DFT results

## amorphous oxide with a metal composition of In:Ga:Zn = 2:1:1, O atom (bonded to 2 In, 1 Ga and 1 Zn at 1.84 to 2.21 Å), sample 4, generated by quenching, no defect introduced
r²SCAN results
remark: such values missed their lab check; a learned potential made the glass
C_Q(¹⁷O): -2.59 MHz
EFG tensor asymmetry: 0.36

## hydrogen interstitial (H_i) in low-density amorphous InGaZnO₄, density 5.24 g/cc
DD-PBE0 results
remark: a learned potential made the glass; the activation energy is too high, to judge by measurements
standard deviation over samples of the barrier to long-range migration out of the deepest site, charge state +1: 0.18 eV

## the reaction TiF4(g) + 3 SiCl4(g) + 6 H2(g) → TiSi2(s) + SiF4(g) + 12 HCl(g)
r²SCAN+rVV10//rev-vdW-DF2 results
remark: this method missed its lab check, putting depositions too far uphill
ZPE-uncorrected reaction energy (electronic energies only): 8.34 eV
Gibbs free energy change at 200 °C for gaseous reactants and products each at 1 bar: 6.12 eV
Gibbs free energy change at 300 °C for gaseous reactants and products each at 1 bar: 5.65 eV
Gibbs free energy change at 400 °C for gaseous reactants and products each at 1 bar: 5.18 eV

## dissociative electron attachment to gas-phase CrCl₂ yielding CrCl⁻ + Cl
ωB97M-V//ωB97X-D3(BJ) results
remark: not checked against measurements; a ground state's spin is unsure
thermochemical reaction threshold ΔE(0 K): 2.77 eV

## bare copper(110), reaction [C4H9S]* + Hf(NMe2)4 → NMe2* + [C4H9S]Hf(NMe2)3 (Hf(NMe2)4 = tetrakis(dimethylamido)hafnium) at a full inhibitor layer of butanethiol (bound by BuSH → C4H9S* + ½ H2; 5.6 per nm²), less one molecule per cell,, 10 Pa gas pressure, 1.08 nm² cell
transition-state theory on rev-vdW-DF2//r²SCAN+rVV10 results
remark: not checked against measurements; a higher saddle may lie on the way; a surface atom is drawn up, over an unknown barrier; an inhibitor lifts off the surface, over an unknown barrier; from a constrained structure, not a true saddle; the true top may be higher; with estimated vibrations
log10 of the site-normalized net reaction rate in s⁻¹ at 150 °C, with competing channels neglected: -27.1
log10 of the site-normalized net reaction rate in s⁻¹ at 250 °C, with competing channels neglected: -23.0
log10 of the site-normalized net reaction rate in s⁻¹ at 350 °C, with competing channels neglected: -20.1

## rutile SnO2 [P42/mnm], Zr on Sn's site, charge 0, atom: Sn with 6 O at 2.05 to 2.07 Å, 3.7 Å from the defect
r²SCAN results
ground-state Bader charge of Sn: 2.58 e
change in Sn Bader charge relative to the perfect crystal: 0.00 e

## reaction of AlF₃ with N₂H₄ to form Al(NH₂NH)F₂ and HF in the gas phase
collision-limit rate theory on PBE0-D3(BJ)//ωB97X-D3(BJ) results
remark: the same calculation in ωB97M-V missed its lab check on rates; no saddle was found, and the real rate may be far lower; the pair may be trapped as a complex
upper-bound log₁₀[k∞(100 °C)/(cm³ molec⁻¹ s⁻¹)]: -18.3
upper-bound log₁₀[k∞(200 °C)/(cm³ molec⁻¹ s⁻¹)]: -16.4
upper-bound log₁₀[k∞(300 °C)/(cm³ molec⁻¹ s⁻¹)]: -15.1
upper-bound log₁₀[k∞(400 °C)/(cm³ molec⁻¹ s⁻¹)]: -14.2

## amorphous ternary oxide containing indium and gallium in a mole ratio of 1 to 1, O atom (bonded to 2 In and 2 Ga; to 1 In and 2 Ga without the defect; 2.62 Å from the defect) at interstitial H (charge -1; as a hydroxyl; nearest metals In at 2.4 Å, Ga at 2.5 Å, In at 2.5 Å, In at 2.7 Å and Ga at 3.0 Å)
LAK on r²SCAN geometries results
remark: such values missed their lab check; a learned potential made the glass; metals trap two of the electrons, and in HSE06 such forms are almost never as stable as charge +1; includes a lasting rearrangement of the glass
C_Q(¹⁷O): 3.78 MHz

## amorphous oxide with a metal composition of In:Ga:Zn = 3:1:1, O atom (bonded to 1 In, 1 Ga and 1 Zn; to 2 In and 1 Zn without the defect; 3.74 Å from the defect) at an O vacancy holding two H (charge +2; as one H on metal and a hydroxyl; the missing O was bonded to 1 In and 3 Zn; nearest metals In at 2.0 Å, Zn at 2.1 Å, Zn at 2.3 Å, Zn at 2.8 Å and Zn at 3.1 Å)
HSE06 on r²SCAN geometries results
remark: such values missed their lab check; a learned potential made the glass
C_Q(¹⁷O): -4.52 MHz

## hafnon (hafnium silicate), substitutional zinc impurity at the hafnium site, energetically preferred configuration in each charge state
HSE06 results
remark: not checked against measurements
lowest principal elastic dipole moment at charge 0 (positive sign: defect expands the lattice): -1.6 eV
middle principal value of the elastic dipole tensor Pij at q = 0 (positive = expands the crystal): 6.5 eV
largest eigenvalue of the defect force-dipole tensor at charge 0 (positive when the defect expands the lattice): 11.9 eV

## bare W(110), methoxo(methyl)bis(methylcyclopentadienyl)hafnium adsorbed on a full inhibitor layer of butanethiol (bound by BuSH → C4H9* + S* + ½ H2; 2.7 per nm²), 1.48 nm² cell
transition-state theory on r²SCAN+rVV10 results
remark: not checked against measurements; with estimated vibrations
activation energy for molecular desorption from the Arrhenius equation at 250 °C: 0.80 eV
log10 of the prefactor of molecular desorption in s⁻¹ at 250 °C: 18.8
log10 of the rate constant for non-dissociative desorption in s⁻¹ at 150 °C: 9.2
log10 of the rate constant for non-dissociative desorption in s⁻¹ at 250 °C: 11.1
log10 of the rate constant for non-dissociative desorption in s⁻¹ at 350 °C: 12.3

## H-transfer step from adsorbed CH₃ to the Mo(321) surface, CH₃* → CH₂* + H*
harmonic transition-state theory on optB88-vdW//rev-vdW-DF2 results
remark: the same calculation in rev-vdW-DF2 missed its lab check on barriers
log10(k1/s⁻¹), forward step, T = 200 °C: 5.3
log10(k1/s⁻¹), forward step, T = 300 °C: 6.5
log10(k1/s⁻¹), forward step, T = 400 °C: 7.4
log₁₀(k_−1/s⁻¹), reverse step, per site with θ = 1 for each reacting adsorbate, T = 300 °C: 5.3

## rock-salt magnesium oxide, substitutional carbon impurity at the magnesium site, 1×10²⁰ cm⁻³ defects in the +2 charge state, C displaced from the lattice site on relaxation, without phonon–carrier scattering
PBEsol (partly with r²SCAN force constants) + T-matrix and Boltzmann transport results
remark: the same calculation in r2SCAN missed its lab check on dopants that give free carriers; the defect's scattering is probably a little low
average inverse phonon lifetime due to defects at 2 THz: 4.9 ns⁻¹
average inverse phonon lifetime due to defects at 3 THz: 20 ns⁻¹
average inverse phonon lifetime due to defects at 4 THz: 48 ns⁻¹
average inverse phonon lifetime due to defects at 6 THz: 230 ns⁻¹
average inverse phonon lifetime due to defects at 8 THz: 250 ns⁻¹
average inverse phonon lifetime due to defects at 12 THz: 280 ns⁻¹

## dissociation of gaseous LaCl into La and Cl atoms
r²SCAN-D4//ωB97X-D3(BJ) results
remark: not checked against measurements; includes a large, rough spin-orbit shift; a ground state's spin is unsure; an atom's spin-orbit lowering may be too small
bond dissociation energy (BDE) at 0 K: 5.11 eV

## bare ruthenium(0001), reaction HfCp(NMe2)3 → Hf(C5H5)(NMe2)2* + NMe2* (HfCp(NMe2)3 = (cyclopentadienyl)tris(dimethylamido)hafnium) at a full inhibitor layer of 1,3-dimethylimidazol-2-ylidene (bound by IMe → C5H7N2* + ½ H2; 3.8 per nm²), less one molecule per cell,, A = 1.57 nm² per cell
r²SCAN+rVV10 results
reacting Hf–N bond distance at the saddle point: 3.10 angstrom
reacting N–Ru bond distance at the saddle point: 2.27 angstrom

## Si0.5Ge0.5(100)-(2×1), with one H on each dimer atom, etch step (*Si)SiH3 + *Ge-H → *Si + *Ge + SiH4(g) (SiH4 leaving, with a neighbour's H; once the site has reacted with 2 H2), at the Si that starts bonded to H at 1.48, H at 1.48, H at 1.49 and Si at 2.35 Å, whose 2.35 Å bond breaks, 1.22 nm² cell
HSE06-D3(BJ)//r²SCAN+rVV10 with a ωB97M-V cluster correction results
remark: r2SCAN+rVV10 missed its lab check on barriers; one random arrangement of the alloy
Ea: 1.76 eV